MS2 run on half-Heusler MnNiSb in F4̄3m, cubic finished: longitudinal elastic wave velocity = 4.98 km/s, shear wave velocity = 2.68 km/s, Debye characteristic temperature = 348 K; vs experiment: Debye temperature 312 K (bulk value, inelastic neutron scattering)
DFT-r2SCAN run on rock-salt EuTe in Fm3̄m, cubic finished: longitudinal elastic wave velocity = 3.24 km/s, shear wave velocity = 1.96 km/s, Debye characteristic temperature = 192 K; vs experiment: Debye temperature 189 K (NaCl type, from elastic constants)